Relaxed structures from a DFT study of Ga on As's site near the interface of Al2O3 on In0.5Ga0.5As(110)

They can include metastable forms and reference structures, such as a clean host or a free molecule. Learned potentials proposed many of the starting structures, and made any amorphous part.

A periodic cell (Al60As53Ga31H4In24O90, charge +1, net moment 1 μB), relaxed in r2SCAN:
262
Lattice="11.849 0 0 0 12.4576 0 0.4713 -0.3127 30.4117" pbc="T T T"
As 1.634 4.135 0.13
As 1.607 8.242 0.181
As 7.341 8.28 0.165
As 1.614 12.442 0.306
As 7.811 4.17 0.43
Ga 3.072 6.2 0.479
Ga 9.058 1.926 0.642
Ga 8.884 6.482 0.657
Ga 8.917 10.052 0.711
Ga 2.711 10.304 0.821
As 7.711 12.302 0.777
Ga 2.735 2.102 0.855
H 8.513 12.314 2.063
In 0.197 4.136 2.339
In 0.255 8.227 2.433
In 6.035 8.214 2.45
In 6.096 4.172 2.483
In 0.142 12.362 2.487
As 10.465 2.037 2.634
As 4.435 2.123 2.609
As 4.41 6.167 2.575
As 10.418 6.209 2.558
As 10.422 10.246 2.63
As 4.381 10.259 2.615
In 5.819 12.402 2.664
Ga 8.974 2.011 4.647
As 1.666 4.112 4.564
As 7.637 4.098 4.614
Ga 9.009 6.178 4.626
As 1.718 8.212 4.621
As 7.604 8.231 4.578
Ga 8.964 10.303 4.635
As 1.704 12.392 4.618
As 7.578 12.392 4.639
Ga 3.036 2.05 4.675
Ga 3.1 6.147 4.653
Ga 3.043 10.301 4.699
In 6.004 -0.065 6.727
In 11.94 -0.065 6.682
As 4.411 2.016 6.739
As 10.329 2 6.731
In 6.038 4.076 6.706
In 11.929 4.079 6.653
As 4.427 6.138 6.732
As 10.336 6.154 6.717
In 6.024 8.214 6.678
In 11.932 8.226 6.666
As 4.431 10.297 6.743
As 10.342 10.312 6.684
Ga 8.97 10.298 8.731
As 1.68 -0.086 8.774
As 7.614 -0.082 8.787
Ga 3.017 2.01 8.792
Ga 8.973 1.996 8.819
As 1.651 4.075 8.769
As 7.607 4.071 8.819
Ga 3.03 6.146 8.767
Ga 8.985 6.137 8.798
As 1.661 8.217 8.769
As 7.623 8.213 8.772
Ga 3.037 10.284 8.787
In 5.952 -0.078 10.801
As 4.374 6.157 10.844
In 6.009 8.197 10.835
As 10.334 10.286 10.794
In 11.949 -0.091 10.862
As 4.395 2.013 10.866
As 10.329 1.973 10.916
In 11.937 4.042 10.883
In 5.989 4.079 10.893
As 10.332 6.12 10.891
In 11.939 8.201 10.87
As 4.408 10.261 10.852
Ga 8.84 10.306 12.721
As 1.802 -0.118 12.883
As 7.508 -0.055 12.902
As 1.736 4.048 12.945
Ga 8.931 6.08 12.943
Ga 3.006 6.166 12.899
Ga 3.063 10.208 12.927
Ga 3.123 1.974 12.994
Ga 8.959 1.972 13
As 7.552 4.029 13.018
As 7.586 8.173 12.957
As 1.53 8.242 13.058
In 11.941 -0.108 14.806
Ga 9.901 10.764 14.931
As 10.52 2.064 14.985
In 12.058 4.152 15.049
As 4.354 6.059 14.968
As 10.308 6.109 15.003
In 11.465 8.476 15.027
As 4.435 10.176 15.02
In 6.002 8.084 15.067
As 4.462 1.878 15.155
In 6.003 3.965 15.159
In 6.125 12.223 15.152
Ga 2.561 6.369 16.631
As 8.328 11.961 16.669
Ga 2.738 9.989 16.794
Ga 2.822 1.965 17.022
Ga 8.998 9.631 16.968
As 1.632 12.251 16.965
As 7.942 3.523 17.059
Ga 9.013 5.742 17.077
As 1.071 8.233 17.114
Ga 9.838 1.69 17.35
As 1.527 4.195 17.319
As 7.477 7.705 17.277
O 3.536 6.694 18.249
H 3.498 9.542 18.2
O 10.401 9.884 18.318
H 7.24 3.67 18.402
O 10.95 2.822 18.491
O 3.423 1.479 18.899
O 9.979 5.488 18.876
O 10.473 0.497 18.974
O 4.992 4.125 19.101
Al 11.015 11.329 19.146
Al 11.408 4.458 19.16
Al 2.147 0.153 19.308
Al 3.82 5.378 19.371
Al 3.883 8.005 19.395
O 5.285 9.11 19.571
Al 7.079 8.453 19.658
O 8.09 9.892 19.667
O 0.81 11.193 19.748
Al 9.79 9.104 19.799
O 8.812 7.674 19.91
Al 11.212 1.825 19.994
Al 4.035 2.747 19.975
O 6.323 11.666 19.974
O 2.809 4.156 20.217
O 3.26 11.289 20.193
O 1.141 1.363 20.287
Al 9.018 6.032 20.27
O 2.31 8.382 20.315
Al 4.943 10.674 20.339
O 5.95 2.344 20.399
Al 6.253 4.066 20.36
O 0.699 5.699 20.404
O 4.57 6.636 20.406
O 7.362 5.42 20.516
Al 1.934 10.12 20.528
O 11.322 8.556 20.704
O 10.11 10.775 20.747
Al 6.346 0.73 20.775
O 10.96 3.6 20.773
Al 8.145 11.226 20.751
Al 0.827 7.407 20.887
O 8.086 0.564 21.081
O 6.747 7.975 21.415
Al 1.693 4.638 21.5
Al 5.912 6.383 21.565
O 10.694 1.173 21.674
O 3.575 2.183 21.661
Al 1.892 1.806 21.813
O 5.418 4.569 21.861
O 9.853 5.945 21.881
Al 11.232 9.987 21.98
O 5.258 0.426 22.064
O 5.029 10.229 22.093
Al 9.042 1.43 22.233
O 1.24 10.003 22.153
Al 10.233 4.22 22.268
O 7.786 10.525 22.379
O 1.17 3.224 22.526
O 8.77 3.159 22.615
Al 6.491 9.283 22.559
O 2.648 5.473 22.714
O 0.601 7.091 22.701
O 1.448 0.519 22.971
Al 4.838 1.995 22.996
Al 10.66 7.179 23.001
Al 11.501 0.442 23.067
O 5.192 6.643 23.144
O 10.452 8.91 23.173
Al 4.778 11.629 23.246
Al 4.348 5.063 23.331
O 11.065 11.265 23.3
O 8.963 0.46 23.71
O 11.164 4.411 23.739
Al 1.993 9.691 23.725
O 2.911 8.207 23.834
O 6.469 1.983 23.877
Al 1.986 6.646 23.92
O 4.298 3.445 24.036
Al 7.98 11.412 23.952
O 4.11 0.755 24.149
Al 7.61 3.32 24.113
O 3.245 10.909 24.144
O 6.156 8.769 24.186
O 6.28 11.71 24.186
Al 0.494 3.025 24.32
O 11.202 1.59 24.363
Al 4.547 7.681 24.404
Al 2.371 0.597 24.503
O 6.925 4.776 24.641
O 10.157 6.744 24.626
Al 10.736 10.057 24.598
O 3.627 6.051 24.911
O 0.718 9.706 24.911
O 2.091 2.271 24.963
O 8.88 10.289 24.95
Al 9.524 1.304 25.233
Al 6.017 0.677 25.286
O 8.839 2.945 25.348
Al 11.262 5.366 25.278
O 0.933 6.427 25.397
Al 3.719 2.837 25.584
O 12.116 3.868 25.88
Al 6.575 8.54 25.904
O 2.081 -0.173 26.049
O 7.743 0.49 25.958
Al 3.354 11.055 25.983
O 7.547 7.042 26.06
O 4.841 8.207 26.127
Al 9.297 7.063 26.157
O 5.033 1.835 26.335
Al 6.87 5.343 26.275
O 4.962 11.513 26.307
O 10.79 10.348 26.367
Al 3.804 5.645 26.649
O 3.013 4.023 26.749
O 10.219 5.678 26.768
O 2.542 9.741 26.828
Al 0.672 9.977 26.77
Al 9.003 10.129 26.785
O 10.111 1.448 26.881
O 7.156 9.854 26.925
O 5.398 5.467 27.077
Al 1.204 6.853 27.148
Al 9.009 3.087 27.153
Al 1.345 3.702 27.285
O 9.468 8.401 27.288
O 2.922 6.997 27.438
O 7.757 4.348 27.472
Al 3.76 8.597 27.52
O 12.166 8.31 27.585
Al 7.944 0.375 27.728
Al 5.781 10.771 27.698
Al 1.779 0.344 27.833
O 0.965 1.997 27.825
O 0.761 5.312 27.961
O 0.512 11.485 27.96
O 9.097 11.499 27.976
Al 4.979 1.249 28.09
O 6.305 -0.083 28.301
O 3.416 0.578 28.258
Al 11.106 1.883 28.251
O 8.055 2.029 28.262
O 10.424 3.535 28.321
Al 10.874 5.239 28.361
O 4.757 9.62 28.482
Al 10.683 8.281 28.627
Al 6.964 3.363 28.84
Al 10.74 11.508 28.794
O 5.44 2.62 29.017
O 10.518 6.635 29.36
O 10.706 0.736 29.51
O 10.59 9.839 29.495
H 4.619 5.898 29.748

A periodic cell (Al60As53Ga31H4In24O90, charge -1, net moment 1 μB), relaxed in r2SCAN:
262
Lattice="11.849 0 0 0 12.4576 0 0.4713 -0.3127 30.4117" pbc="T T T"
As 1.657 4.138 0.108
As 1.624 8.248 0.159
As 7.353 8.265 0.154
As 1.639 -0.001 0.284
As 7.812 4.151 0.424
Ga 3.093 6.208 0.459
Ga 9.062 1.905 0.642
Ga 8.89 6.461 0.651
Ga 8.928 10.03 0.707
Ga 2.776 2.115 0.829
Ga 2.742 10.312 0.773
As 7.719 12.285 0.78
H 8.527 12.295 2.062
In 0.227 4.144 2.325
In 0.277 8.236 2.418
In 6.053 8.228 2.445
In 6.114 4.186 2.49
As 10.439 6.214 2.537
In 0.172 12.375 2.471
As 10.488 2.046 2.609
As 4.456 2.138 2.596
As 4.428 6.183 2.553
As 4.402 10.276 2.572
As 10.447 10.258 2.605
In 5.839 12.417 2.68
As 1.69 4.14 4.547
As 1.731 -0.039 4.598
As 7.602 -0.037 4.643
Ga 9.001 2.038 4.631
As 7.665 4.129 4.604
Ga 3.124 6.175 4.637
Ga 9.038 6.209 4.618
As 1.74 8.239 4.599
As 7.632 8.261 4.555
Ga 8.996 10.333 4.62
Ga 3.063 2.077 4.669
Ga 3.072 10.327 4.665
In 0.104 4.121 6.645
In 0.127 -0.026 6.678
As 10.363 2.037 6.693
As 4.44 2.059 6.724
In 6.067 4.122 6.707
As 4.454 6.184 6.704
As 10.368 6.201 6.697
In 0.117 8.273 6.666
In 6.059 8.257 6.671
As 4.465 10.342 6.691
As 10.372 10.356 6.653
In 6.042 -0.018 6.758
As 1.674 4.13 8.746
Ga 3.051 6.196 8.747
As 7.656 8.276 8.746
Ga 3.074 10.353 8.742
Ga 9.018 10.363 8.724
As 1.712 -0.022 8.762
As 7.647 -0.019 8.811
Ga 9.02 2.047 8.794
Ga 3.055 2.073 8.795
As 7.66 4.125 8.789
Ga 9.021 6.207 8.795
As 1.697 8.282 8.756
As 4.431 6.182 10.782
In 6.03 8.243 10.817
As 4.486 10.354 10.751
As 10.338 10.367 10.774
In 6.014 0.021 10.882
In 11.975 -0.034 10.868
As 10.369 2.05 10.869
As 4.424 2.087 10.86
In 6.062 4.13 10.883
In 11.972 4.119 10.878
As 10.381 6.206 10.877
In 11.963 8.309 10.871
Ga 3.171 10.368 12.825
Ga 8.927 10.39 12.815
As 1.788 -0.036 12.907
As 1.752 4.132 12.943
Ga 3.092 6.213 12.851
As 1.754 8.312 12.92
As 7.585 8.26 12.899
As 7.569 0.033 12.959
Ga 3.116 2.048 12.988
Ga 8.985 2.051 12.954
As 7.627 4.149 12.997
Ga 8.992 6.234 12.956
Ga 10.117 10.319 14.835
As 4.608 10.431 14.831
In 11.863 12.204 14.832
As 10.509 2.012 14.913
In 11.998 4.139 15.02
As 4.364 6.194 14.959
As 10.454 6.28 14.997
In 6.011 8.236 15.02
In 11.99 8.494 15.021
As 4.453 2.012 15.133
In 5.983 4.109 15.083
In 6.275 0.022 15.291
Ga 2.615 6.479 16.69
Ga 3.124 10.422 16.747
As 1.608 -0.058 16.92
As 7.911 3.855 16.927
Ga 8.949 10.169 16.906
Ga 2.803 2.04 17.008
Ga 8.995 6.046 16.972
Ga 9.532 1.813 17.183
As 7.507 8.019 17.203
As 1.502 8.575 17.201
As 1.475 4.277 17.307
As 7.84 -0.018 17.433
H 4.141 10.608 17.957
H 7.19 3.96 18.257
O 3.587 6.6 18.336
O 10.327 9.908 18.331
O 10.772 2.741 18.415
O 9.958 5.497 18.844
O 3.412 1.427 18.91
Al 11.294 4.354 19.024
O 10.443 0.405 19.098
O 4.988 4.033 19.145
Al 10.977 11.279 19.213
Al 2.107 0.115 19.275
Al 3.789 5.246 19.407
Al 3.847 7.809 19.588
Al 7.022 8.392 19.622
O 5.14 8.992 19.584
O 8.03 9.82 19.718
O 0.789 11.139 19.732
Al 9.722 9.051 19.758
Al 11.151 1.76 19.94
O 8.75 7.61 19.896
Al 4.029 2.65 20.001
O 6.269 11.535 20.064
O 2.783 4.044 20.243
Al 9.003 5.977 20.249
O 1.102 1.328 20.266
Al 4.85 10.588 20.308
O 3.194 11.253 20.255
O 5.94 2.27 20.435
Al 6.244 3.983 20.404
O 2.301 8.334 20.393
O 0.738 5.69 20.456
O 4.51 6.46 20.539
Al 1.884 10.079 20.543
O 7.349 5.346 20.555
O 10.938 3.563 20.703
O 11.272 8.488 20.711
Al 6.32 0.641 20.755
O 10.055 10.691 20.794
Al 8.106 11.161 20.772
Al 0.797 7.368 20.933
O 8.046 0.486 21.122
O 6.679 7.91 21.402
Al 1.668 4.584 21.501
Al 5.931 6.285 21.618
O 10.677 1.173 21.709
O 3.546 2.112 21.69
Al 1.852 1.751 21.791
O 5.44 4.463 21.932
O 9.838 5.889 21.871
Al 11.17 9.915 21.992
O 5.253 0.386 22.086
O 4.971 10.163 22.099
Al 9.016 1.372 22.235
Al 10.234 4.156 22.226
O 1.179 9.942 22.164
O 7.749 10.451 22.407
O 1.135 3.166 22.527
Al 6.441 9.227 22.546
O 8.754 3.109 22.606
O 2.62 5.402 22.742
O 0.57 7.064 22.748
O 1.421 0.468 22.967
Al 4.826 1.948 22.997
Al 10.624 7.123 22.999
Al 11.475 0.389 23.068
O 5.196 6.559 23.193
O 10.41 8.85 23.206
Al 4.76 11.578 23.237
O 11.031 11.213 23.316
Al 4.318 4.996 23.35
O 8.933 0.407 23.723
O 11.133 4.345 23.726
Al 1.959 9.636 23.721
O 2.889 8.156 23.843
O 6.457 1.945 23.895
Al 1.959 6.592 23.931
Al 7.95 11.353 23.952
Al 7.61 3.277 24.103
O 4.279 3.388 24.064
O 3.201 10.871 24.14
O 4.098 0.709 24.17
O 6.121 8.717 24.187
O 6.253 11.66 24.205
Al 0.471 2.961 24.31
O 11.189 1.52 24.387
Al 4.523 7.622 24.417
Al 2.353 0.532 24.493
O 6.944 4.732 24.649
O 10.118 6.673 24.622
Al 10.71 10.01 24.612
O 3.592 6.003 24.929
O 0.694 9.655 24.923
O 2.065 2.206 24.971
O 8.853 10.246 24.97
Al 9.511 1.248 25.233
Al 6.012 0.655 25.268
O 8.83 2.891 25.349
Al 11.23 5.303 25.265
O 0.901 6.368 25.405
Al 3.693 2.76 25.593
O 12.092 3.811 25.871
Al 6.549 8.493 25.903
O 7.717 0.45 25.971
Al 3.322 10.995 25.979
O 2.056 -0.227 26.051
O 7.519 6.994 26.07
O 4.819 8.151 26.143
Al 9.27 7.005 26.152
O 5.029 1.784 26.347
Al 6.853 5.29 26.279
O 4.925 11.428 26.326
O 10.768 10.298 26.384
Al 3.78 5.583 26.656
O 2.992 3.96 26.754
O 10.191 5.619 26.765
O 2.52 9.682 26.837
Al 0.654 9.924 26.775
Al 8.976 10.076 26.794
O 10.085 1.387 26.887
O 7.131 9.795 26.939
O 5.376 5.401 27.076
Al 1.18 6.795 27.147
Al 8.986 3.027 27.153
Al 1.321 3.647 27.274
O 9.448 8.344 27.282
O 2.898 6.936 27.446
O 7.737 4.291 27.477
Al 3.735 8.541 27.537
O 12.146 8.254 27.583
Al 7.919 0.322 27.733
Al 5.752 10.71 27.71
Al 1.764 0.295 27.835
O 0.945 1.948 27.824
O 0.736 5.253 27.957
O 0.501 11.432 27.962
O 9.071 11.446 27.982
Al 4.972 1.197 28.091
O 3.401 0.549 28.241
Al 11.088 1.83 28.246
O 6.282 -0.143 28.31
O 8.035 1.975 28.274
O 10.404 3.479 28.317
Al 10.85 5.184 28.354
O 4.734 9.559 28.509
Al 10.662 8.231 28.618
Al 10.724 11.46 28.78
Al 6.951 3.313 28.852
O 5.43 2.561 29.035
O 10.509 6.586 29.35
O 10.701 0.682 29.503
O 10.583 9.792 29.48
H 4.637 5.906 29.724

A periodic cell (Al60As53Ga31H4In24O90, charge -2), relaxed in r2SCAN:
262
Lattice="11.849 0 0 0 12.4576 0 0.4713 -0.3127 30.4117" pbc="T T T"
As 1.656 4.127 0.112
As 1.626 8.239 0.162
As 7.362 8.26 0.155
As 1.639 12.443 0.287
As 7.818 4.147 0.425
Ga 3.094 6.197 0.459
Ga 9.07 1.9 0.643
Ga 8.899 6.455 0.652
Ga 8.937 10.028 0.706
Ga 2.775 2.102 0.83
Ga 2.747 10.302 0.778
As 7.724 12.281 0.782
H 8.529 12.29 2.065
In 0.233 4.135 2.335
In 0.282 8.228 2.425
In 6.06 8.219 2.448
In 6.118 4.177 2.495
As 10.443 6.206 2.539
In 0.179 12.365 2.481
As 10.492 2.037 2.61
As 4.458 2.128 2.592
As 4.431 6.174 2.55
As 10.45 10.25 2.606
As 4.406 10.266 2.574
In 5.844 12.408 2.688
Ga 9.004 2.027 4.637
As 1.693 4.13 4.553
As 7.667 4.119 4.607
Ga 3.129 6.166 4.639
Ga 9.041 6.2 4.625
As 1.742 8.23 4.606
As 7.632 8.251 4.561
Ga 9 10.323 4.626
As 1.735 12.408 4.606
As 7.604 -0.048 4.651
Ga 3.068 2.067 4.673
Ga 3.078 10.316 4.673
In 0.131 -0.04 6.694
As 4.441 2.048 6.726
As 10.366 2.024 6.693
In 0.103 4.111 6.656
In 6.069 4.111 6.717
As 4.455 6.174 6.703
As 10.368 6.193 6.701
In 6.062 8.247 6.686
In 0.121 8.264 6.681
As 4.466 10.333 6.7
As 10.372 10.346 6.657
In 6.046 -0.029 6.777
Ga 3.047 6.187 8.749
Ga 9.026 10.351 8.741
As 1.708 -0.034 8.777
As 7.647 -0.032 8.829
Ga 9.024 2.033 8.802
Ga 3.05 2.061 8.802
As 1.67 4.121 8.753
As 7.668 4.112 8.79
Ga 9.023 6.2 8.811
As 1.692 8.273 8.771
As 7.656 8.269 8.759
Ga 3.074 10.342 8.759
As 4.444 6.163 10.761
In 6.029 8.233 10.841
As 4.479 10.345 10.768
As 10.337 10.356 10.791
In 6.008 0.011 10.908
In 11.975 -0.049 10.9
As 10.367 2.038 10.873
As 4.414 2.072 10.857
In 6.059 4.11 10.879
In 11.966 4.111 10.895
As 10.38 6.203 10.888
In 11.973 8.304 10.915
Ga 3.103 6.201 12.832
Ga 3.149 10.354 12.846
As 1.755 4.119 12.948
As 1.773 8.272 12.948
As 7.591 8.26 12.912
Ga 8.942 10.396 12.859
As 1.752 -0.055 12.959
As 7.563 0.032 12.98
Ga 3.093 2.021 12.988
Ga 8.968 2.054 12.959
As 7.614 4.148 12.99
Ga 8.993 6.226 12.981
Ga 10.164 10.262 14.843
As 4.605 10.435 14.841
As 10.485 2.049 14.904
As 4.359 6.189 14.948
In 11.759 12.224 14.874
In 11.993 4.13 15.027
As 10.466 6.236 14.999
In 6.004 8.235 15.026
In 11.926 8.494 15
As 4.435 2.01 15.128
In 5.967 4.106 15.075
In 6.266 0.034 15.32
Ga 2.615 6.496 16.681
Ga 3.107 10.415 16.751
As 1.591 -0.053 16.92
As 7.883 3.899 16.928
Ga 8.975 6.081 16.939
Ga 8.94 10.314 16.88
Ga 2.789 2.037 17.005
Ga 9.468 1.866 17.144
As 7.521 8.066 17.189
As 1.501 8.566 17.192
As 1.478 4.278 17.313
As 7.776 0.071 17.508
H 4.127 10.636 17.961
H 7.159 3.977 18.259
O 3.612 6.585 18.317
O 10.321 9.933 18.322
O 10.74 2.729 18.398
O 9.954 5.494 18.838
O 3.422 1.419 18.922
Al 11.272 4.335 18.98
O 10.425 0.398 19.135
O 4.987 4.027 19.147
Al 10.982 11.284 19.211
Al 2.11 0.119 19.266
Al 3.785 5.241 19.398
Al 3.84 7.807 19.56
Al 7.022 8.393 19.6
O 5.134 8.989 19.576
Al 9.72 9.058 19.735
O 8.029 9.82 19.716
O 0.79 11.143 19.739
Al 11.145 1.761 19.928
O 8.754 7.614 19.89
Al 4.032 2.648 20.003
O 6.27 11.518 20.076
O 2.787 4.038 20.248
Al 9.005 5.981 20.237
O 1.099 1.334 20.259
Al 4.845 10.581 20.301
O 3.195 11.257 20.265
Al 6.247 3.989 20.396
O 2.309 8.339 20.398
O 5.943 2.278 20.458
O 0.763 5.708 20.473
O 4.496 6.462 20.535
Al 1.887 10.081 20.537
O 7.35 5.353 20.554
Al 6.327 0.64 20.727
O 10.948 3.566 20.683
O 11.27 8.488 20.713
O 10.052 10.688 20.798
Al 8.113 11.159 20.769
Al 0.807 7.38 20.934
O 8.046 0.483 21.127
O 6.677 7.914 21.391
Al 1.674 4.59 21.498
Al 5.924 6.293 21.602
O 10.683 1.191 21.718
O 3.547 2.11 21.693
Al 1.852 1.755 21.779
O 5.442 4.47 21.927
O 9.844 5.891 21.864
Al 11.168 9.914 21.984
O 5.271 0.391 22.078
O 4.971 10.162 22.102
Al 9.018 1.375 22.228
Al 10.246 4.159 22.207
O 1.179 9.943 22.161
O 7.753 10.449 22.408
O 1.139 3.168 22.525
Al 6.444 9.226 22.535
O 8.763 3.115 22.599
O 2.621 5.4 22.751
O 0.576 7.08 22.756
O 1.426 0.472 22.962
Al 4.84 1.953 22.98
Al 10.628 7.129 22.987
Al 11.48 0.392 23.063
O 5.199 6.564 23.186
O 10.411 8.855 23.209
Al 4.772 11.585 23.225
Al 4.323 5 23.341
O 11.036 11.217 23.314
O 8.936 0.412 23.721
O 11.137 4.345 23.717
Al 1.962 9.641 23.712
O 2.895 8.163 23.847
O 6.469 1.956 23.891
Al 1.963 6.599 23.927
Al 7.956 11.355 23.943
Al 7.625 3.287 24.093
O 4.292 3.392 24.058
O 3.2 10.883 24.132
O 4.112 0.717 24.163
O 6.129 8.719 24.182
O 6.259 11.667 24.207
Al 0.478 2.962 24.299
O 11.199 1.519 24.389
Al 4.53 7.626 24.412
Al 2.366 0.531 24.481
O 6.958 4.738 24.649
O 10.124 6.674 24.613
Al 10.716 10.015 24.608
O 3.602 6.009 24.929
O 0.702 9.663 24.922
O 2.073 2.205 24.966
O 8.859 10.255 24.971
Al 9.521 1.253 25.227
Al 6.027 0.675 25.251
O 8.84 2.897 25.345
Al 11.236 5.305 25.253
O 0.908 6.369 25.403
Al 3.701 2.759 25.581
O 12.099 3.814 25.861
Al 6.556 8.497 25.896
O 2.067 -0.223 26.046
O 7.722 0.463 25.97
Al 3.323 10.991 25.968
O 7.526 6.997 26.068
Al 9.279 7.006 26.143
O 4.827 8.154 26.14
O 5.036 1.784 26.341
Al 6.862 5.292 26.278
O 4.923 11.413 26.329
O 10.774 10.296 26.384
O 3.002 3.96 26.746
Al 3.789 5.585 26.651
O 10.2 5.621 26.757
O 2.525 9.68 26.835
Al 0.66 9.923 26.771
Al 8.981 10.077 26.79
O 10.092 1.39 26.883
O 7.138 9.794 26.94
Al 8.992 3.026 27.148
O 5.385 5.405 27.076
Al 1.188 6.794 27.143
Al 1.33 3.646 27.26
O 9.455 8.343 27.276
O 2.906 6.936 27.445
O 7.745 4.29 27.475
Al 3.743 8.541 27.534
O 12.154 8.252 27.579
Al 7.921 0.323 27.73
Al 5.755 10.706 27.709
Al 1.772 0.298 27.823
O 0.951 1.95 27.817
O 0.745 5.25 27.951
O 0.509 11.435 27.956
O 9.076 11.449 27.978
Al 4.977 1.197 28.084
O 3.404 0.558 28.245
Al 11.095 1.831 28.242
O 6.286 -0.144 28.307
O 8.045 1.974 28.275
O 10.41 3.481 28.312
Al 10.859 5.185 28.346
O 4.742 9.552 28.512
Al 10.668 8.23 28.612
Al 10.731 11.46 28.773
Al 6.961 3.312 28.851
O 5.439 2.561 29.027
O 10.516 6.584 29.343
O 10.709 0.682 29.497
O 10.589 9.792 29.472
H 4.633 5.894 29.719
